Simulation summary

With r2SCAN, we obtain for CaTiO₃ (calcium titanate) (No. 87) (remark: doubtful) a hole eff. mass (directional harmonic avg.) of 3.184 mₑ.

With LDA, we obtain for CdAl2O4 (P21/m) (remark: doubtful) a hole eff. mass (directional harmonic avg.) of 0.938 mₑ.

With rMS-RPBEl, we obtain for CTe₂ (carbon ditelluride) (No. 60) (remark: doubtful) a hole eff. mass (directional harmonic avg.) of 0.513 mₑ.

With EV93, we obtain for Zn2HgSe3 (P1) a hole eff. mass (directional harmonic avg.) of 0.503 mₑ.

With PBEsol, we obtain for Rb₆H₄ClF (No. 12) (remark: doubtful) a hole eff. mass (directional harmonic avg.) of 2.406 mₑ.

With HSEsol, we obtain for K2PbBr6 (I4/m) (remark: doubtful) a hole eff. mass (directional harmonic avg.) of 1.732 mₑ.

With PBEsol, we obtain for La₂STeH₂ (No. 164) (+1% uniaxial strain along [1-100]) (remark: doubtful) a hole eff. mass (directional harmonic avg.) of 0.626 mₑ.

Calculations on Y₂TaNbO₈ (No. 2) with r2SCAN yield a hole eff. mass (directional harmonic avg.) of 1.822 mₑ.